Computed values

Calculations on PtNi2Si3 (R3m) with r²SCAN+rVV10 yield a near-Fermi-level density of states (DOS, window half-width ≈ 0.2 eV) of 0.399 states/eV per atom.
Calculations on Bi substituting for Sb in La3Co3Sb (P63/m) (1 in 4) with HSE (remark: doubtful: the cells may be in different spin or electronic states, so their differences needn't come from the stated change) yield a substitution energy E_sub of 0.2 eV.
With GGA-PBEsol, we obtain for Zr3VN4 (Pm-3m) (remark: not the ground state) a formation enthalpy of -1.7 eV atom⁻¹.
With SevenNet-0 (machine-learned potential), we obtain for F_O (site 6 of 6) in monoclinic B5 H3 O11 Sr2 (C2) (1 of 22 replaced) a substitution energy E_sub of 1.0 eV.
With HSE, we obtain for the tetragonal Ge2 Hf1 Ni1(100) surface (P4/nmm) (d_slab = 3.8 Å) a vacuum work function of 4.6 eV.
Calculations on monoclinic N1 Nb1 O3 Zr1 (P2_1) with ωB97X yield a calculated maximum gap around the Fermi energy of 8.674 eV and a calculated E_gap (HOMO-LUMO) of 8.674 eV.
Calculations on trigonal C1 I2 Y2 (P-3m1) with r²SCAN yield a calculated maximum gap around the Fermi energy of 0.793 eV and a calculated E_gap (HOMO-LUMO) of 0.793 eV.
With GGA-PBEsol, we obtain for a (110) film of Cr3 Pd2 (approximately 8 Å thick) a cell parameter a of 3.890 angstrom, a lattice parameter b of 16.69 angstrom, a ⟨dNN⟩ of 2.362 angstrom and a thickness d from the bottommost to the topmost atom of 5.867 angstrom.